CH3 on the (100) surface of rhodium by RPBE//rev-vdW-DF2 (remark: the same calculation in rev-vdW-DF2 missed its lab check on binding energies) → harmonic free energy of adsorption at 10 Pa (200 °C) -0.39 eV, harmonic free energy of adsorption at 10 Pa (300 °C) -0.15 eV, harmonic free energy of adsorption at 10 Pa (400 °C) 0.09 eV
Al(C2H5)2Cp adsorbed on Al-terminated Ni2Al3(10-11) by r2SCAN+rVV10//rev-vdW-DF2 (remark: the same calculation in rev-vdW-DF2 missed its lab check on binding energies; an adsorbate's ring lies on the surface, and has nearly left its metal; some starts fell apart, so it may be short-lived) → harmonic free energy of adsorption at 10 Pa (200 °C) -0.73 eV, harmonic free energy of adsorption at 10 Pa (300 °C) -0.44 eV, harmonic free energy of adsorption at 10 Pa (400 °C) -0.14 eV
AlH2(CH3) on the (001) face of Al/Cu-terminated η2-CuAl in the b < c < a setting by RPBE//rev-vdW-DF2 (remark: the same calculation in rev-vdW-DF2 missed its lab check on binding energies) → harmonic free energy of adsorption at 10 Pa (200 °C) -0.39 eV, harmonic free energy of adsorption at 10 Pa (300 °C) -0.12 eV, harmonic free energy of adsorption at 10 Pa (400 °C) 0.14 eV
cyclo[CH2CH2CH2CH2CH2] adsorbed on a Si/Ti-terminated C54-TiSi2(131) slab (axes a < b < c) by optB88-vdW//rev-vdW-DF2 (remark: the same calculation in rev-vdW-DF2 missed its lab check on binding energies) → harmonic free energy of adsorption at 10 Pa (200 °C) 0.42 eV, harmonic free energy of adsorption at 10 Pa (300 °C) 0.68 eV, harmonic free energy of adsorption at 10 Pa (400 °C) 0.93 eV